{"compound": "Cs4Pt2S2TeSe", "space_group": "Cm, #8", "system": "at 2 GPa", "method": "PBEsol", "remark": "without LO-TO splitting", "maximum zone-center phonon frequency (no LO-TO splitting) [cm^-1]": 321}
{"compound": "FeB-type TiSi", "space_group": "Pnma", "system": "+0.8% biaxial strain in the (100) plane", "method": "HSE06", "remark": "without LO-TO splitting", "maximum zone-center phonon frequency (no LO-TO splitting) [cm^-1]": 464}